Simulation summary

Within r2SCAN+rVV10//rev-vdW-DF2, TaNF$_4$* → TaF$_4$* + N* on ε-TaN(10-11) (N-terminated) (remark: this method puts whole depositions too far uphill) is found to have a reaction energy with each species adsorbed separately of 0.46 eV.
Within PBE0-D3(BJ) on r2SCAN+rVV10 geometries, the reaction Zr-O + H2O → Zr-OH + H-O of one molecule with one Zr-O bond in amorphous ZrSiO4 (at one 2.02 Å bond picked for a low product, with the attacked Zr bonded to 6 O, and the leaving O to 3 Zr at angles of 92° and 159° to the bond) (remark: a learned potential made the glass) is found to have a calculated E$_g$ (Γ point, unreacted cell without the molecule) of 6.26 eV and a calculated zone-centre energy gap of the cell before the neighbouring molecule reacts of 6.37 eV.
Within LC-ωPBE-D3(BJ)/SMD//B3LYP-D4, Si-Si scission by HF$_2$⁻(aq) (Si model cluster: Si(OH)$_3$-SiH$_2$OH) (3 further explicit waters, etchant at 1 mol/L, associative path) (remark: this method missed its lab check) is found to have an effective activation Gibbs energy at 25 °C (maximum rise above the lowest preceding minimum, reactants included) of 85.8 kJ/mol and a log10 k (Eyring, per bond, k in s⁻¹, 25 °C, 1 M etchant) of -2.2.
Within ωB97M-V//ωB97X-D3(BJ), the gas-phase dissociation SiF3(OMe) → SiF3 + OCH3 (remark: not checked against measurements) is found to have a 0 K bond dissociation energy of 5.39 eV.
Within r2SCAN+rVV10, tetragonal (P42/nmc) ZrO2 with Y on 6.25% of the cation sites and Ta on 6.25% of the cation sites (clamped to the polar phase's (001) plane at -2% biaxial strain, in its own lowest orientation, one quasi-random Zr28Y2Ta2O64 cell) (remark: not checked against measurements) is found to have an ε$_∞$ (mean) of 5.07.
Within r2SCAN+rVV10, sphalerite-type AlN with Sc occupying 20.8% of the cation sublattice (stress-free, one quasi-random Al38Sc10N48 cell) is found to have a lattice parameter a of 4.469 Å.
Within transition-state theory on optB88-vdW//r2SCAN+rVV10, the reaction EtOH → C2H5O* + H* (by C-H scission, on the surface's metal atoms; EtOH = ethanol) on bare TiN(100) surface (1.16 nm² cell, gas at 10 Pa) (remark: r2SCAN+rVV10 missed its lab check on sticking probabilities; assumes that the H is carried off; with estimated vibrations) is found to have a base-10 logarithm of the per-site net rate in s⁻¹ at 150 °C, assuming no competing reactions of -10.0, a base-10 logarithm of the per-site net rate in s⁻¹ at 250 °C, assuming no competing reactions of -8.0, a base-10 logarithm of the per-site net rate in s⁻¹ at 350 °C, assuming no competing reactions of -6.7 and a base-10 logarithm of the per-site net rate in s⁻¹ at 450 °C, assuming no competing reactions of -5.7.
cyclo[C(CH2CH)CH(O)CHCHCHCH] adsorbed on Ru(10-11) was studied in RPBE//rev-vdW-DF2 (remark: the same calculation in rev-vdW-DF2 missed its lab check), where its energy of formation from CH$_4$(g), H$_2$O(g) and H$_2$(g) equals 9.61 eV.
the gas-phase dissociation Si(nPr)F3 → Si(nPr)F2 + F was studied in CCSD(T)//ωB97X-D3(BJ) (remark: not checked against measurements), where its 0 K bond dissociation energy equals 7.12 eV.
Within PBE0-D3(BJ)/SMD//B3LYP-D4, the aqueous cleavage of the Si-O bond of Si(OH)3-OH by HO2⁻ (keeping its O-O bond) (3 further explicit waters, etchant at 1 mol/L, associative path) (remark: this method missed its lab check) is found to have a Gibbs energy change ΔG for forming the prereaction complex from the separated reactants at 25 °C of -14.5 kJ/mol, a G$_{rel}$ of the 1st TS (forming Si–O bond, 25 °C, zero at separated reactants) of 30.5 kJ/mol, a Gibbs free energy of the intermediate (adduct) relative to the separated reactants at 25 °C of 13.6 kJ/mol, a free energy of the second transition state (Si–O bond breaking and hydrogen transfer) with respect to the isolated reactants at 25 °C of 48.3 kJ/mol and a G(product complex) − G(separated reactants) at 25 °C of -1.0 kJ/mol.
Within r²SCAN, an O atom (bonded to 3 Zn at 1.90 to 1.98 Å) in amorphous multicomponent oxide with In, Ga and Zn cations in a mole ratio of 5:1:6 (defect-free, quenched sample 3) (remark: such values missed their lab check; a learned potential made the glass) is found to have a nuclear quadrupole coupling constant C_Q of ¹⁷O of 2.57 MHz and an electric field gradient asymmetry parameter of 0.58.
the gas-phase reaction Ru(EtCp)Me(CO)2 + NH3 → RuMe(NH2)(CO)2 + EtCpH was studied in PBE0-D3(BJ) (remark: not checked against measurements), where its 298 K reaction enthalpy equals 206.5 kJ/mol and its ΔS(298 K, 1 bar) for the reaction equals 51 J/(mol K).
Within GGA-PBEsol, W at the coincidence interface of Mo(110) with Ru(0001) (one solute atom per 1.05 nm², matched at 15:16 surface cells, rotated by 24.7°, Ru strained by 3% and 0.9%) (remark: not checked against measurements; an idealized interface, with no sites tried inside the Ru) is found to have an E$_{seg}$ at the most favorable segregation site, relative to a substitutional site in bulk Mo (negative if bound) of 0.01 eV.
An In atom (with a share of the trapped electrons; neighbours O at 2.05, 2.16, 2.20, 2.31 and 2.42 Å; nearest metal Zn at 2.98 Å; 2.14 Å from the defect) at an O vacancy holding one H (charge -1; as H on metal; the missing O was bonded to 1 In, 1 Ga and 2 Zn; nearest metals In at 1.4 Å, In at 2.1 Å, In at 2.1 Å, Zn at 3.0 Å and Ga at 3.4 Å) in amorphous In-Ga-Zn oxide (In:Ga:Zn = 4:2:3) was studied in r2SCAN ΔSCF (remark: not checked against measurements; a learned potential made the glass; metals trap two of the electrons, and in HSE06 such forms are almost never as stable as charge +1; without the cell's charged background, about 0.2 eV higher per unit of positive charge), where its E$_B$(In 3d) − ⟨E$_B$(In 3d, defect-free film)⟩ equals -0.49 eV.
Within PBEsol on HSE06 geometries, Mn substituting for Ga in GaN (charge +2, spin 1, about C3v symmetry, nucleus: N with 1 Mn at 1.81 Å and 3 Ga at 2.04 Å, 1.81 Å from the atom with the most spin, mean of 4 alike) is found to have a ¹⁴N isotropic hyperfine coupling constant of -1.36 MHz, a ¹⁴N dipolar HFCC A$_{dip}$ (A∥ = A$_{iso}$ + 2A_dip) of -1.26 MHz, a C$_Q$(¹⁴N) of 0.66 MHz and a net unpaired spin inside the atomic Voronoi polyhedron of 0.014 electrons.
Within r²SCAN, the (130) twin boundary in monoclinic HfO$_2$ (remark: not checked against measurements; a lower structure may exist) is found to have an ideal work of separation of 2.84 J/m².